We ran PBEsol on Al3 Au1 La1 (I4mm) (at 6 gigapascals) and found that its volumetric change is -5.553 %.